Calculated properties

compound, space group, system, method, remark, result
α-Al₂O₃, -, "pair made of chlorine substituting for oxygen and an oxygen self-interstitial (Cl_{O}–Oᵢ), q = +1, point group C1", RPBE at r2SCAN's lattice, the structure may be metastable in r2SCAN, length of the defect's O-O bond 1.426 Å
Co, #225, "free-standing 1.2 nm thick (111) film, 6-layer slab at 300 K, current in the [10-1] direction, from site projections within atomic spheres", DFT (PBEsol), -, fraction of the ballistic conductance carried by layer 1 from the top 17.0 %; fraction of the ballistic conductance carried by layer 2 from the top 14.9 %; fraction of the ballistic conductance carried by layer 3 from the top 18.1 %
outward diffusion of B at the Ru/Si-terminated CsCl-type RuSi(110) surface, -, "1.4 B atoms/nm², from the most stable subsurface site within 2.15 Å of the surface to the most stable surface site", rev-vdW-DF2, not checked against measurements; a host atom moved far off its site, overall energy barrier without zero-point correction 0.03 eV; barrier zero-point correction ΔZPE -0.02 eV; frequency prefactor evaluated at 300 °C 5.2e+12 s⁻¹
"Cr(CO)₆ on Ru(0001) precovered with 0.25 ML O in hcp sites, (2×2) cell", -, "intact molecule, surface coverage 0.99 nm^-2", vdW-DF2, "not checked against measurements; at best metastable, as a reacted form is lower in r2SCAN+rVV10", "adsorption energy, negative when adsorption is favourable -0.15 eV"
gaseous Zn(OSiH3), -, name: (siloxo)zinc, binary-encounter-Bethe (BEB) theory on Hartree-Fock orbitals with an ωB97M-V threshold, not checked against measurements, "σ_ion (total, electron impact, 10 eV) 0.121 Å²; σ_ion (total, electron impact, 12 eV) 0.431 Å²; σ_ion (total, electron impact, 15 eV) 1.38 Å²; σ_ion (total, electron impact, 20 eV) 3.18 Å²; σ_ion (total, electron impact, 30 eV) 5.70 Å²; σ_ion (total, electron impact, 50 eV) 7.73 Å²"
gaseous NiBr2, -, name: nickel dibromide, PBE0-D3(BJ)//ωB97X-D3(BJ), not checked against measurements; a ground state's spin is unsure, adiabatic ionization energy (AIE) including structural rearrangement of the cation 10.46 eV
"dried non-crystalline SiO₂ featuring exposed, strained Si sites and free OH groups at an areal density of 1.4 nm⁻²", -, "reaction AsH3 → AsH2* + H* (opening one of the surface's Si-O bonds), supercell area 1.45 nm², p_gas = 10 Pa", transition-state theory on r2SCAN+rVV10, this method missed its lab check on sticking probabilities; one patch of a glass that a learned potential made; the slab has a lower form; with estimated vibrations, "log₁₀ of the Arrhenius prefactor for the surface reaction starting from the adsorbed state, in s⁻¹, at 250 °C 11.7; log10 of the surface reaction rate constant relative to the adsorbed state, k in s⁻¹, T = 250 °C -0.6"
(010) YF₃, -, "reaction YH2* + F* + SiH4(g) → YH3* + SiH3F(g) at a top Y atom (originally bonded to 8 F), periodic surface cell, 1.66 nm² in area", HSE06-D3(BJ)//r2SCAN+rVV10, not checked against measurements, ΔE of ligand uptake 1.22 eV
cristobalite-like GeSe₂, #122, "iron substituting for germanium (Fe_{Ge}), growth conditions chosen to minimise the dopant's formation energy, chemical potentials of -0.64 eV (Fe) and -0.53 eV (Ge) referenced to the elements", r2SCAN+rVV10 with HSE06 band edges, an unsure finite-size correction; not checked against measurements, "formation energy (charge -4, Fermi level at VBM) 9.38 eV"
amorphous InZnO_x (In/Zn = 2/1), -, "O atom (bonded to 2 In and 2 Zn at 2.04 to 2.22 Å), pristine structure from quench run 1", r2SCAN with semicore states, such values missed their lab check; a learned potential made the glass, ¹⁷O quadrupole coupling constant (C_Q) 3.59 MHz
interstitial H₂ molecule in amorphous In-Ga-Zn oxide (In:Ga:Zn = 1:1:4), -, -, DD-PBE0, a learned potential made the glass; not checked against measurements, "σ of the lowest single-step E_a over void-adjacent sites (H₂ → M–H + O–H, q = 0) 0.19 eV; standard deviation of the lowest single-hop H₂ migration barrier over void-adjacent sites in charge state 0 0.25 eV"
non-crystalline InGaZnO₄ formed by cooling at 270 kelvin per picosecond, -, "O atom (bonded to 1 In, 1 Ga and 1 Zn at 1.81 to 2.10 Å), pristine structure from quench run 4", DFT (r2SCAN), such values missed their lab check; a learned potential made the glass, ¹⁷O quadrupole coupling constant (C_Q) 3.29 MHz; electric-field-gradient (EFG) asymmetry η 0.39